Calculated properties

aqueous [Fe(CH3N5)(OH)2(H2O)3]⁺, distorted octahedral, sextet, ligand bound by 1 ring N, protonated at ring N; ligand, in any protonation state: 5-aminotetrazolate / B3LYP-D4/C-PCM with no outer waters / bond length from Fe to the ligand's ring N: 2.146 Å / shortest bond length from Fe to hydroxide: 1.873 Å / longest bond length from Fe to hydroxide: 1.886 Å / shortest bond length from Fe to water: 2.162 Å / longest bond length from Fe to water: 2.234 Å